{"compound": "vacuum-separated ZrO2 (001) slab containing 6 cation layers and constructed from the monoclinic structure (space group P21/c)", "system": "2×1 supercell, non-passivated, 1 Mg_Zr and 1 V_O in each 54 Å² cell, dopants placed in the outermost cation layer", "method": "one-shot HSE06 on r2SCAN+rVV10 orbitals and geometries", "remark": "not checked against measurements", "E_sol, Mg from rock-salt MgO, monoclinic ZrO2 given off [eV per Mg]": 0.094}
{"compound": "vacuum-separated HfO2 (001) slab containing 6 cation layers and constructed from the monoclinic structure (space group P21/c)", "system": "2x1 cell, bare film, Mg-doped at 1 Hf sites with 1 O vacancy, cell area 53 Å², dopants in the 2nd cation layer", "method": "PBEsol on r2SCAN+rVV10 geometries", "remark": "not checked against measurements", "E_sol, Mg from rock-salt MgO, monoclinic HfO2 given off [eV per Mg]": 0.953, "ΔE_vac(doped) − ΔE_vac(undoped) with ΔE_vac taken as dopant-side face minus far face [eV]": 0.47}